{"compound": "α-Bi(11-20) surface", "system": "11.5 Å film", "method": "DFT (PBE)", "average nearest-neighbor distance [Å]": 2.999, "extent of the slab's atomic coordinates along the surface normal [Å]": 8.800, "smallest interatomic separation [Å]": 2.922}
{"compound": "InGaPAs", "space_group": "P3m1", "system": "(11-20) surface, 8.3 Å film", "method": "HSE06@PBE", "IP [eV]": 5.6}
{"compound": "rhombohedral KInS2(11-20) surface", "space_group": "R-3m, no. 166", "system": "5.8 Å film", "method": "DFT (PBEsol)", "IP [eV]": 4.6}
{"compound": "tetragonal TaW3Si8", "space_group": "P4/mmm, no. 123", "system": "neutral interstitial carbon atom, 24-atom cell", "method": "r2SCAN meta-GGA", "electronic density of states near the Fermi level (within about 0.4 eV) [states/eV per atom]": 0.238}
{"compound": "tetragonal Zr2GeSiS2", "space_group": "P-4m2, no. 115", "system": "neutral zirconium vacancy, 24-atom cell, from the pure elements", "method": "PET-OMat-S (machine-learned potential)", "defect formation enthalpy ΔH_f [eV]": 4.1}
{"compound": "GaP", "space_group": "I-4m2", "system": "neutral Ga vacancy, under +1.2% of biaxial strain in the (001) plane, 32-atom cell, P-rich", "method": "DFT-LDA", "remark": "doubtful: it includes the strain energy of another functional's geometry", "defect formation enthalpy ΔH_f [eV]": 3.9}
{"compound": "monoclinic W2MoS6", "space_group": "Cm, no. 8", "system": "neutral tungsten antisite on the sulfur site (site 2 of 6), 36-atom cell", "method": "rVV10", "remark": "doubtful", "max. atomic spin moment m_s [μ_B]": 1.118}
{"compound": "Mg8SiGe3", "space_group": "Pm-3m", "method": "PET-MAD-S 1.6 (machine-learned potential)", "bulk modulus B [GPa]": 56}
{"compound": "orthorhombic In3PAsSb(100) surface", "space_group": "Imm2, no. 44", "system": "10.9 Å film", "method": "WC", "E_vac − E_CBM [eV]": 4.0}
{"compound": "monoclinic ZrTiSe4", "space_group": "P2/m, no. 10", "system": "sheet, 1 layer", "method": "r2SCAN+D3(BJ)", "work function Φ [eV]": 5.4}
{"compound": "rhombohedral MgCdSe2(11-20) surface", "space_group": "R3m, no. 160", "system": "4.3 Å film", "method": "r2SCAN meta-GGA", "computed smallest direct gap [eV]": 2.934}
{"compound": "rhombohedral ScAlO3", "space_group": "R3c, no. 161", "system": "silicon substituting for aluminum, 1 in 8", "method": "PET-OMat-S (machine-learned potential)", "energy of substitution [eV]": 1.9}
{"compound": "rutile GeO2(100) surface", "system": "11.1 Å film", "method": "r2SCAN meta-GGA", "E_vac − E_CBM [eV]": 5.9}
{"compound": "monoclinic W2Te3S", "space_group": "Cm, no. 8", "system": "sheet, 2 layers", "method": "DFT-LDA", "remark": "doubtful", "E_vac − E_CBM [eV]": 4.0}
{"compound": "tetragonal In2GaP2As", "space_group": "I-4m2, no. 119", "method": "PET-OMat-S (machine-learned potential)", "volume [Å³ per atom]": 25}
{"compound": "chalcopyrite BeSiN2", "system": "neutral interstitial hydrogen atom, 32-atom cell", "method": "PBEsol+D3(BJ)", "computed widest DOS gap near the Fermi level E_F [eV]": 2.590, "computed HOMO-LUMO energy gap ΔE_HL [eV]": 0.000}
{"compound": "AlPO4", "space_group": "I-4", "method": "r2SCANh", "computed widest DOS gap near the Fermi level E_F [eV]": 7.324, "computed HOMO-LUMO energy gap ΔE_HL [eV]": 7.324, "experimental value": "AlPO4 (phase not stated): optical gap 8.1 eV"}
{"compound": "cubic TaCo2", "space_group": "Fd-3m, no. 227", "system": "iron substituting for cobalt, 1 in 16", "method": "r2SCAN+rVV10", "remark": "doubtful: it includes the strain energy of another functional's geometry", "energy of substitution [eV]": 0.1}
{"compound": "HfZr3", "space_group": "P63/mmc", "method": "DFT (PBEsol)", "electronic density of states near the Fermi level (within about 0.2 eV) [states/eV per atom]": 0.929}
{"compound": "tetragonal AuTl2", "space_group": "I4/mcm, no. 140", "method": "DFT (PBEsol)", "remark": "doubtful: it includes the strain energy of another functional's geometry", "ΔE_f [eV atom⁻¹]": 0.0}
{"compound": "cubic Au", "space_group": "Fm-3m, no. 225", "method": "DFT (PBEsol)", "remark": "doubtful", "electronic density of states near the Fermi level (within about 0.4 eV) [states/eV per atom]": 0.349}
{"compound": "monoclinic Na2Cu2TeO6", "space_group": "C2/m, no. 12", "system": "tantalum substituting for tellurium, 1 in 4", "method": "DFT (PBEsol)", "remark": "doubtful", "energy of substitution [eV]": -5.0}
{"compound": "InGaS2", "space_group": "R3m", "system": "sheet, 2 layers", "method": "PBE+D3(BJ)", "CBM effective mass [m_e]": 0.21}
{"compound": "orthorhombic W2MoReSe8", "space_group": "Pmm2, no. 25", "method": "r2SCAN+D3(BJ)", "cell parameter a [Å]": 3.283, "b lattice parameter [Å]": 13.05, "lattice constant c [Å]": 5.728}
{"compound": "monoclinic SnGeSi4O12", "space_group": "C2, no. 5", "method": "MS2", "CBM effective mass [m_e]": 0.61}
{"compound": "ZrTiSi4", "space_group": "P21/m", "system": "(010) surface, 3.6 Å film", "method": "DFT (PBE)", "E_surf [J/m^2]": 1.6}
{"compound": "Zr2TiN3", "space_group": "P-3m1", "method": "DFT (PBE)", "electronic density of states near the Fermi level (within about 0.4 eV) [states/eV per atom]": 0.348}
{"compound": "GaB2AsSb2", "space_group": "Cm", "method": "DFT (PBEsol)", "cell parameter a [Å]": 6.623, "b lattice parameter [Å]": 11.28, "lattice constant c [Å]": 3.788}
{"compound": "cubic Cd(001) surface", "space_group": "Fm-3m, no. 225", "system": "6.8 Å film", "method": "revPBE+D3(BJ)", "E_surf [J/m^2]": 1.0, "experimental value": "Cd (phase not stated): mean surface energy 0.67 J/m² (573 K)"}
{"compound": "LiYS2", "space_group": "R-3m", "method": "DFT (PBE)", "computed smallest direct gap [eV]": 2.906}
{"compound": "orthorhombic KLaRu2O6", "space_group": "Amm2, no. 38", "system": "tantalum substituting for ruthenium, 1 in 6", "method": "SevenNet-0 (machine-learned potential)", "energy of substitution [eV]": -6.4}
{"compound": "orthorhombic Sn2GeSiO8", "space_group": "Cmm2, no. 35", "system": "neutral oxygen vacancy (site 1 of 4), 24-atom cell, from the pure elements", "method": "DFT (PBE)", "remark": "doubtful: it includes the strain energy of another functional's geometry", "defect formation enthalpy ΔH_f [eV]": 3.8}